First-principles data

According to r2SCAN+U, CoWO3(BO3) (space group P-3) has a density of 6.35 g/cm³ and an energy above competing phases of 98 meV/atom. At the DFT-r2SCAN level, rhombohedral intermetallic Mn3Fe2Pt3 (space group R-3m) shows a density of 12.44 g/cm³, an energy above competing phases of 308 meV/atom, a cohesive energy of 4.77 eV/atom and a states at Fermi level of 0.67 per eV per atom. According to DFT-r2SCAN, Th14Hf7TiO44 (space group P1) has a density of 9.57 g/cm³, an energy above competing phases of 42 meV/atom and a cohesive energy of 7.88 eV/atom. At the DFT-r2SCAN level, trigonal O6PtSi2 (space group P-3) shows a density of 4.35 g/cm³, an energy above competing phases of 48 meV/atom and a cohesive energy of 5.74 eV/atom. According to r2SCAN+U+rVV10, triclinic bismuth nickel oxide Bi2NiO5 (space group P-1) has a density of 9.59 g/cm³ and an energy above competing phases of 56 meV/atom. According to r2SCAN+rVV10, AlWO5 (space group P-3) has a density of 6.19 g/cm³, an energy above competing phases of 77 meV/atom and a cohesive energy of 6.23 eV/atom. At the r2SCAN+rVV10 level, monoclinic IrSbTe4 (space group P2_1/c) shows a density of 7.89 g/cm³, an energy above competing phases of 65 meV/atom and a cohesive energy of 3.58 eV/atom. According to DFT-r2SCAN, rhombohedral silver iridium oxide Ag2Ir2O5 (space group R-3m) has a density of 9.75 g/cm³, an energy above competing phases of 252 meV/atom, a cohesive energy of 4.23 eV/atom and a states at Fermi level of 0.47 per eV per atom. According to DFT-r2SCAN, triclinic yttrium gold oxide YAu3O3 (space group P1) has a density of 11.65 g/cm³, an energy above competing phases of 54 meV/atom, a cohesive energy of 4.70 eV/atom and a states at Fermi level of 0.10 per eV per atom. According to r2SCAN+rVV10, tetragonal Sn (space group P4_2/ncm) (spin polarization neglected) has a density of 5.52 g/cm³ and a cohesive energy of 3.42 eV/atom. Experiment gives Sn (I41/amd) a cohesive energy of 3.12 eV per atom (heats of formation). Experiment gives Sn (β (white, body-centred tetragonal), I41/amd) a density of 7.29 g/cm³. According to DFT-r2SCAN, orthorhombic intermetallic Ti2NbMo (space group Imm2) has a density of 7.02 g/cm³, an energy above competing phases of 28 meV/atom, a cohesive energy of 5.40 eV/atom and a states at Fermi level of 1.45 per eV per atom. According to r2SCAN+rVV10, monoclinic indium tin oxide In2Sn2O5 (space group P2_1/c) has a density of 6.60 g/cm³, an energy above competing phases of 50 meV/atom, a cohesive energy of 4.60 eV/atom and a states at Fermi level of 0.02 per eV per atom. According to DFT-r2SCAN, monoclinic yttrium gold fluoride YAuF6 (space group C2/c) has a density of 5.70 g/cm³, an energy above competing phases of 62 meV/atom and a cohesive energy of 4.37 eV/atom. At the r2SCAN+rVV10 level, triclinic lutetium magnesium titanium hydride LuMgTiH7 (space group P-1) shows a density of 5.16 g/cm³, an energy above competing phases of 52 meV/atom, a cohesive energy of 3.25 eV/atom and a states at Fermi level of 0.09 per eV per atom. According to r2SCAN+rVV10, monoclinic AuGe2RhS6 (space group P2_1/c) has a density of 5.21 g/cm³, an energy above competing phases of 3 meV/atom and a cohesive energy of 4.05 eV/atom. According to vdW-DF3-opt2, LaBiOSeS (space group P4/nmm) has a density of 6.62 g/cm³ and an energy above competing phases of 49 meV/atom. According to DFT-r2SCAN, monoclinic europium dysprosium silicide Eu3Dy2Si3 (space group C2/m) has a density of 6.81 g/cm³, an energy above competing phases of 15 meV/atom and a states at Fermi level of 0.44 per eV per atom. According to DFT-r2SCAN, Ge2N (space group I-4) has a density of 5.25 g/cm³, an energy above competing phases of 161 meV/atom, a cohesive energy of 4.12 eV/atom and a states at Fermi level of 0.00 per eV per atom. At the DFT-r2SCAN level, trigonal magnesium neptunium ruthenium oxide MgNpRuO6 (space group P-31c) shows a density of 7.35 g/cm³, an energy above competing phases of 66 meV/atom and a cohesive energy of 5.62 eV/atom. According to DFT-r2SCAN, trigonal silver niobium oxide Ag2NbO3 (space group P31m) has a density of 6.58 g/cm³, an energy above competing phases of 147 meV/atom, a cohesive energy of 5.05 eV/atom and a states at Fermi level of 0.16 per eV per atom. According to r2SCAN+rVV10, monoclinic CmPS3 (space group P2_1/c) has a density of 6.06 g/cm³ and a cohesive energy of 4.65 eV/atom. At the DFT-r2SCAN level, orthorhombic intermetallic Mg2Ti3 (space group Cmcm) shows a density of 3.31 g/cm³, an energy above competing phases of 32 meV/atom, a cohesive energy of 3.46 eV/atom and a states at Fermi level of 0.71 per eV per atom. According to DFT-r2SCAN, orthorhombic FO2Te (space group Imm2) has a density of 4.96 g/cm³ and a cohesive energy of 3.53 eV/atom. At the DFT-r2SCAN level, orthorhombic lithium scandium oxide LiSc2O3 (space group Immm) shows a density of 3.91 g/cm³, an energy above competing phases of 37 meV/atom, a cohesive energy of 6.23 eV/atom and a states at Fermi level of 0.25 per eV per atom.